{"compound": "a Si vacancy near the interface of SiO2 on Si(111)", "system": "3.8 Å into the Si from interface 2, at a site bonded to 4 Si", "method": "r²SCAN", "remark": "one site in one model; one charge is only metastable; the defect moves or rebonds away from this site; a nearby site is lower; a lower state of another sort isn't counted; includes a wider rearrangement of the stack; the same calculation in HSE06 missed its lab check", "Et − Ev (+2/0), Si [eV]": -0.29}
{"compound": "B_Si + H near the HfO2/Si(001) interface", "system": "d = 8.6 Å into Si, interface 1: upper Si(001)/HfO2", "method": "r²SCAN", "remark": "one site in one model; one charge is only metastable; the passivant doesn't stay bonded at the defect; the same calculation in HSE06 missed its lab check", "Et − Ev (-1/-2), Si [eV]": 1.35}
{"compound": "V_Si(H)_2 complex in the near-interface region of Si2N2O on Si(001)", "system": "3.5 Å on the silicon side of interface no. 1", "method": "HISS", "remark": "one site in one model; one charge is only metastable; an unsure charge correction; a broken-symmetry spin state; the same calculation in HSE06 missed its lab check", "Et − Ev (+2/+1), Si [eV]": -0.02}
{"compound": "single Si vacancy in the near-interface region of Si3N4 on (001)-oriented Si", "system": "9.3 Å into the Si from interface 1, at a site bonded to 4 Si", "method": "r²SCAN", "remark": "one site in one model; a nearby site is lower; a lower state of another sort isn't counted; the defect moves or rebonds away from this site; the same calculation in HSE06 missed its lab check", "Et − Ev (0/-1), Si [eV]": 0.35}
{"compound": "near-interface V_O in a Hf0.5Zr0.5O2/SiO2/Si(001) heterostructure", "system": "0.1 Å into amorphous Hf0.5Zr0.5O2 from interface 2, the first SiO2/Hf0.5Zr0.5O2 interface", "method": "HISS", "remark": "one site in one model; one charge is only metastable; the glass itself may hold the carrier; the same calculation in HSE06 missed its lab check", "Et − Ev (0/-1), Si [eV]": 1.52}
{"compound": "single Si vacancy in the near-interface region of Si4O5N2 on (001)-oriented Si", "system": "1.0 Å deep in the Si from interface 1, site with 1 O and 3 Si bonds", "method": "HSE06", "remark": "one site in one model; one charge is only metastable; a nearby site is lower; a lower state of another sort isn't counted; this method missed its lab check", "Et − Ev (0/-1), Si [eV]": 1.36, "separation of the Si conduction-band bottom from the 0/-1 charge-state transition level, E_CBM − ε [eV]": -0.23, "Et − Ev (0/-1), a-Si4O5N2 [eV]": 3.85, "energy from the 0/-1 transition level up to the amorphous Si4O5N2 CBM [eV]": 2.15}
{"compound": "interstitial Cl near the interface of HfO2/SiO2 on Si(001) (model 2)", "system": "1.7 Å into the amorphous SiO2 from interface 4, the lower (001) face of Si against SiO2, bonded to 1 Si at charge +1, bonded to 1 Hf + 1 Si at charge -1", "method": "HSE06", "remark": "one site in one model; its rebonding leaves an atom further out short of a bond; not converged with the cell's size; this method missed its lab check", "Et − Ev (+1/0), Si [eV]": 0.26, "separation of the Si conduction-band bottom from the +1/0 charge-state transition level, E_CBM − ε [eV]": 0.86, "Et − Ev (+1/0), a-HfO2 [eV]": 3.01, "energy from the +1/0 transition level up to the amorphous HfO2 CBM [eV]": 2.55, "Et − Ev (+1/0), a-SiO2 [eV]": 3.95, "energy from the +1/0 transition level up to the amorphous SiO2 CBM [eV]": 3.53}
{"compound": "single Si vacancy in the near-interface region of Al2O3 on (001)-oriented Si", "system": "site coordinated to 4 Si in the Si layer, 4.6 Å below its upper (001) interface with Al2O3 (interface 1)", "method": "TASK", "remark": "one site in one model; one charge is only metastable; a nearby site is lower; a lower state of another sort isn't counted; includes a wider rearrangement of the stack; not converged with the cell's size; the same calculation in HSE06 missed its lab check", "Et − Ev (+1/0), Si [eV]": -0.41}